According to rVV10, Ge3O4 (space group P21/c) has a mean distance from the Ge site to its first shell of neighbours of 1.950 Å.